r²SCAN+U predicts that ZnNiFe4O8 (space group R3m) has a spin splitting between the valence band edges of 0.50 eV and an opposite-spin CBM relative to the overall CBM of 1.44 eV.
r²SCAN predicts that Ag2PdF8 (space group P21/c) has a spin splitting between the valence band edges of 0.09 eV and an opposite-spin CBM relative to the overall CBM of 1.09 eV.